PET-OMat-S+D3(BJ) (machine-learned potential) predicts that SrCa2Te3 (P-3m1) (remark: without LO-TO splitting) has a highest optical phonon frequency at Γ of 219 cm-1.
In the lab, unstrained Cu2ZnSiTe4 (tetragonal, I-42m) shows a band gap of 1.47 eV. HISS+SOC gives stannite-type Cu2ZnSiTe4 (-1.2% biaxial strain in the (100) plane) a calculated band gap E_g of 1.19 eV.